## InAlGaP$_2$As (space group C2)
optB88-vdW results
remark: doubtful: it includes the strain energy of another functional's geometry
mixing enthalpy with respect to Imm2 InAl$_2$P$_2$As and Imm2 InGa$_2$P$_2$As: 1.708 meV per atom